First-principles data

CrSc$_{3}$S$_{6}$ in #148, Br replacing S, 4.17% Br by r²SCAN+rVV10 → total spin moment m$_{s}$ of the cell 13 μ_B, maximum spin magnetic moment on a single atom 3.187 μ_B
VZrI$_{6}$ in #162, Se replacing I, 1 in 18 by rVV10 (remark: not the ground state) → total spin moment m$_{s}$ of the cell 8 μ_B, maximum spin magnetic moment on a single atom 2.506 μ_B
ThLi$_{2}$K$_{2}$S$_{4}$ in #12, P replacing S (next to 1 Li), 1 in 16 by r²SCAN → total spin moment m$_{s}$ of the cell 1 μ_B, maximum spin magnetic moment on a single atom 0.505 μ_B
In$_{2}$SSe$_{2}$, As replacing Se (site 1 of 2) in a sheet, 1 in 8 by GGA-PBEsol → total spin moment m$_{s}$ of the cell 1 μ_B, maximum spin magnetic moment on a single atom 0.440 μ_B
cesium scandium molybdate in #164, Ta replacing Mo, 1 in 6 by GGA-PBEsol → total spin moment m$_{s}$ of the cell 1 μ_B, maximum spin magnetic moment on a single atom 0.370 μ_B
rock-salt quicklime, Sc replacing Ca, 6.25% Sc by r²SCANh (remark: doubtful) → total spin moment m$_{s}$ of the cell 0.250 μ_B, maximum spin magnetic moment on a single atom 0.107 μ_B
CrCa$_{2}$N$_{3}$ in #2, Na replacing Ca (site 1 of 2), 1 in 12 by MS-B86bl → total spin moment m$_{s}$ of the cell 1 μ_B, maximum spin magnetic moment on a single atom 0.510 μ_B
Al$_{7}$GaAs$_{4}$Sb$_{4}$ in #160, neutral As monovacancy (site 1 of 4), 48-atom cell by MGGAC → total spin moment m$_{s}$ of the cell 1 μ_B, maximum spin magnetic moment on a single atom 0.109 μ_B
NiRu$_{2}$Ba$_{3}$O$_{9}$ in #164, Co replacing Ru, 1 in 4 by r²SCAN+rVV10 (remark: not the ground state) → total spin moment m$_{s}$ of the cell 17 μ_B, maximum spin magnetic moment on a single atom 3.080 μ_B
L10 PtCo in #123, Si replacing Co, 1 in 16 by r²SCAN (remark: doubtful) → total spin moment m$_{s}$ of the cell 36.97 μ_B
Sr$_{4}$GeS$_{5}$ in #79, In replacing Sr, 1 in 16 by GGA-PBEsol → total spin moment m$_{s}$ of the cell 1 μ_B, maximum spin magnetic moment on a single atom 0.275 μ_B
AlGa$_{5}$P$_{6}$ in #115, Si replacing Ga (site 3 of 3), 1 in 20 by r²SCAN (remark: doubtful) → total spin moment m$_{s}$ of the cell 0.469 μ_B, maximum spin magnetic moment on a single atom 0.057 μ_B